1. IrS2 (space group R-3m): r2SCAN+D3(BJ) (remark: doubtful: the average over energy may be far from the value at the Fermi level itself, and can even change the other way) DOS near E_F (about ±0.2 eV) 0.862 states/eV per atom
2. titanium sulfide TiS2 (space group P6_3/mmc): GFN1-xTB (tight binding) (remark: doubtful: it relaxed to a cell whose proportions differ from the given one's by over 8%) DOS near E_F (about ±0.2 eV) 1.321 states/eV per atom, energy relative to the 1T phase 139.5 meV atom⁻¹
3. Ag6Co (space group R-3): r²SCAN (remark: doubtful: two programs disagree under PBEsol) DOS near E_F (about ±0.2 eV) 0.302 states/eV per atom
4. Co2Ni2Cu3 intermetallic (space group Imm2), -1% uniaxial strain along [001]: GGA-PBEsol DOS near E_F (about ±0.2 eV) 1.064 states/eV per atom, degree of spin polarisation around E_F -66.95 %, highest spin moment of any atom 1.666 Bohr magnetons, strain energy 0.814 meV atom⁻¹, σ_uniaxial (tensile > 0) -2.523 GPa